{"formula": "PtAuAg10", "sg": "Cm", "case": "+1.6% uniaxial strain along [010]", "xc": "r²SCAN", "longest Au bond length in the first coordination shell [angstrom]": 2.937, "average strain perpendicular to the loading direction [%]": -0.437}
{"formula": "AuCl3", "sg": "P21/c", "case": "-0.5% biaxial strain in the (001) plane", "xc": "HSE06+D3", "longest Au bond length in the first coordination shell [angstrom]": 2.346}
{"formula": "AuPTe", "sg": "#8", "case": "-2.4% uniaxial strain along [010]", "xc": "GGA-PBEsol", "longest Au bond length in the first coordination shell [angstrom]": 3.133, "average strain perpendicular to the loading direction [%]": 0.942}
{"formula": "Au₂CaGeS₂Se₂", "sg": "#5", "case": "-2.4% biaxial strain in the (100) plane", "xc": "HSE06+D3", "longest Au bond length in the first coordination shell [angstrom]": 2.425, "εzz (z normal to the (100) plane) [%]": 3.432}
{"formula": "AlGa₃Au₂Ca₂", "sg": "#8", "case": "at 8 GPa", "xc": "r²SCAN", "longest Au bond length in the first coordination shell [angstrom]": 3.049, "(V − V0)/V0 [%]": -8.102}
{"formula": "AuY₄AsSe₂", "sg": "#10", "case": "-0.8% uniaxial strain along [010]", "xc": "r²SCAN", "longest Au bond length in the first coordination shell [angstrom]": 2.895, "average strain perpendicular to the loading direction [%]": 0.246}
{"formula": "AuAg₂Pt₃Mg₆Ba₃", "sg": "#42", "case": "+3% biaxial strain in the (010) plane", "xc": "r²SCAN", "longest Au bond length in the first coordination shell [angstrom]": 3.000, "εzz (z normal to the (010) plane) [%]": -2.697}
{"formula": "Au7Ag2In2", "sg": "C2/m", "case": "+0.5% uniaxial strain along [001]", "xc": "r²SCAN", "longest Au bond length in the first coordination shell [angstrom]": 3.361}
{"formula": "AuSmGe", "sg": "#36", "case": "-1% biaxial strain in the (0001) plane", "xc": "GGA-PBEsol", "longest Au bond length in the first coordination shell [angstrom]": 2.557, "εzz (z normal to the (0001) plane) [%]": 1.723}
{"formula": "Au3Cu7", "sg": "C2/m", "case": "+1.2% uniaxial strain along [100]", "xc": "r²SCAN", "longest Au bond length in the first coordination shell [angstrom]": 2.814, "average strain perpendicular to the loading direction [%]": -0.440}
{"formula": "AuLaCaSSe₂", "sg": "#63", "xc": "r²SCAN", "longest Au bond length in the first coordination shell [angstrom]": 2.604}
{"formula": "InAu", "sg": "#62", "case": "+3.6% uniaxial strain along [100]", "xc": "r²SCAN", "longest Au bond length in the first coordination shell [angstrom]": 2.938, "average strain perpendicular to the loading direction [%]": -1.563}